DFT results

At the PBE0-D3(BJ)//ωB97X-D3(BJ) level, the gas-phase dissociation GaH2(OtBu) → GaH2 + OtBu (remark: not checked against measurements) shows a bond dissociation energy D_0 of 3.88 eV.
According to B2GP-PLYP-D3(BJ)//ωB97X-D3(BJ), the gas-phase dissociation SnMe3(OMe) → SnMe2(OMe) + CH3 (remark: not checked against measurements) has a bond dissociation energy D_0 of 2.87 eV.
According to PBE0-D3(BJ)//ωB97X-D3(BJ), the removal of one oxygen atom from an isolated AsOBr molecule to leave AsBr (remark: not checked against measurements) has a bond dissociation energy D_0 of 4.93 eV.
At the r2SCAN-D4//ωB97X-D3(BJ) level, the gas-phase dissociation Ta(NtBu)(NEtMe)2 → Ta(NtBu)(NEtMe) + NEtMe (remark: not checked against measurements) shows a bond dissociation energy D_0 of 3.91 eV.
At the ωB97M-V//ωB97X-D3(BJ) level, the gas-phase dissociation GeH(OMe) → Ge(OMe) + H (remark: not checked against measurements) shows a bond dissociation energy D_0 of 2.90 eV.
At the r2SCAN-D4//ωB97X-D3(BJ) level, the gas-phase dissociation PbMe4 → PbMe3 + CH3 (remark: not checked against measurements) shows a bond dissociation energy D_0 of 2.14 eV.
According to B2GP-PLYP-D3(BJ)//ωB97X-D3(BJ), the gas-phase dissociation Fe(chd)(CO)2 → Fe(chd)(CO) + CO (chd: 1,3-cyclohexadiene) (remark: not checked against measurements; a ground state's spin is unsure) has a bond dissociation energy D_0 of 2.26 eV.
At the B2GP-PLYP-D3(BJ)//ωB97X-D3(BJ) level, the gas-phase dissociation W(CO)(NO) → W(CO) + NO (remark: not checked against measurements; spin-contaminated; a ground state's spin is unsure) shows a bond dissociation energy D_0 of 3.54 eV.
According to PBE0-D3(BJ)//ωB97X-D3(BJ), the gas-phase dissociation Rh(Me-amd)(CO)2 → Rh(CO)2 + Me-amd (Me-amd: N,N'-dimethylacetamidinato) (remark: not checked against measurements) has a bond dissociation energy D_0 of 3.74 eV.
According to r2SCAN-D4//ωB97X-D3(BJ), the gas-phase dissociation IrCp(py) → Ir(py) + Cp (py: pyridine) (remark: not checked against measurements) has a bond dissociation energy D_0 of 4.86 eV.
At the PBE0-D3(BJ)//ωB97X-D3(BJ) level, the removal of one fluorine atom from an isolated CF3OCF3 molecule to leave CF3OCF2 (parent molecule: bis(trifluoromethyl) ether) (remark: not checked against measurements) shows a bond dissociation energy D_0 of 5.22 eV.
According to r2SCAN-D4//ωB97X-D3(BJ), the gas-phase dissociation ZnCl(Me-amd) → ZnCl + Me-amd (Me-amd: N,N'-dimethylacetamidinato) (remark: not checked against measurements) has a bond dissociation energy D_0 of 3.51 eV.
According to ωB97M-V//ωB97X-D3(BJ), the gas-phase dissociation Hhfac → CF3C(OH)CC(O)CF3 + H (parent molecule: hexafluoroacetylacetone (enol)) (remark: not checked against measurements) has a bond dissociation energy D_0 of 5.13 eV.
At the ωB97M-V//ωB97X-D3(BJ) level, the gas-phase dissociation Te(vinyl)Cl → Te(vinyl) + Cl (remark: not checked against measurements) shows a bond dissociation energy D_0 of 2.57 eV.
At the CCSD(T)//ωB97X-D3(BJ) level, the gas-phase dissociation SiMe2(nPr) → SiMe2 + nPr (remark: not checked against measurements) shows a bond dissociation energy D_0 of 2.51 eV.
According to CCSD(T)//ωB97X-D3(BJ), the removal of one oxygen atom from an isolated MoOCl(OH) molecule to leave MoCl(OH) (remark: not checked against measurements; some of this molecule's thresholds have a large triples correction) has a bond dissociation energy D_0 of 6.82 eV.
According to ωB97M-V//ωB97X-D3(BJ), the reaction ZnCl2(AsH3)(g) → ZnCl2(g) + AsH3(g) (remark: not checked against measurements) has a bond dissociation energy D_0 of 0.28 eV.
At the PBE0-D3(BJ)//ωB97X-D3(BJ) level, the gas-phase dissociation TaClBr2 → TaBr2 + Cl (remark: not checked against measurements; a ground state's spin is unsure) shows a bond dissociation energy D_0 of 4.73 eV.
At the B2GP-PLYP-D3(BJ)//ωB97X-D3(BJ) level, the gas-phase dissociation HfCpF → HfCp + F (remark: not checked against measurements; spin-contaminated) shows a bond dissociation energy D_0 of 6.95 eV.
At the PBE0-D3(BJ)//ωB97X-D3(BJ) level, the gas-phase dissociation SiMe2Ph → SiMe2 + Ph (remark: not checked against measurements) shows a bond dissociation energy D_0 of 3.32 eV.
According to CCSD(T)//ωB97X-D3(BJ), the gas-phase dissociation TeI → Te + I (remark: not checked against measurements) has a bond dissociation energy D_0 of 1.70 eV.
According to PBE0-D3(BJ)//ωB97X-D3(BJ), the gas-phase dissociation Nb(NtBu)H3 → Nb(NtBu)H2 + H (remark: not checked against measurements) has a bond dissociation energy D_0 of 2.91 eV.
According to ωB97M-V//ωB97X-D3(BJ), the gas-phase dissociation AsMe → As + CH3 (remark: not checked against measurements) has a bond dissociation energy D_0 of 2.40 eV.
At the PBE0-D3(BJ)//ωB97X-D3(BJ) level, the gas-phase dissociation BH2F → BH2 + F (remark: not checked against measurements) shows a bond dissociation energy D_0 of 7.11 eV.
According to PBE0-D3(BJ)//ωB97X-D3(BJ), the gas-phase dissociation Mo(NtBu)2(OH) → Mo(NtBu)(OH) + NtBu (remark: not checked against measurements) has a bond dissociation energy D_0 of 4.30 eV.
According to PBE0-D3(BJ)//ωB97X-D3(BJ), the gas-phase dissociation Si(NMe2)3(OEt) → Si(NMe2)2(OEt) + NMe2 (remark: not checked against measurements) has a bond dissociation energy D_0 of 4.05 eV.
At the PBE0-D3(BJ)//ωB97X-D3(BJ) level, the reaction TiCl(NH2)3(g) → TiCl(NH2)2(g) + NH2(g) (remark: not checked against measurements) shows a bond dissociation energy D_0 of 3.45 eV.
At the PBE0-D3(BJ)//ωB97X-D3(BJ) level, the gas-phase dissociation TiCl4(OH2) → TiCl3(OH2) + Cl (remark: not checked against measurements) shows a bond dissociation energy D_0 of 3.21 eV.
According to B2GP-PLYP-D3(BJ)//ωB97X-D3(BJ), the gas-phase dissociation W(NtBu)2(NMe2) → W(NtBu)2 + NMe2 (remark: not checked against measurements) has a bond dissociation energy D_0 of 4.01 eV.
At the PBE0-D3(BJ)//ωB97X-D3(BJ) level, the gas-phase dissociation SiClBr2I → SiBr2I + Cl (remark: not checked against measurements) shows a bond dissociation energy D_0 of 4.31 eV.
At the CCSD(T)//ωB97X-D3(BJ) level, the gas-phase dissociation Mg(OH)(OiPr) → Mg(OiPr) + OH (remark: not checked against measurements) shows a bond dissociation energy D_0 of 4.70 eV.
According to ωB97M-V//ωB97X-D3(BJ), the removal of one hydrogen atom from an isolated GaH2F molecule to leave GaHF (remark: not checked against measurements) has a bond dissociation energy D_0 of 3.32 eV.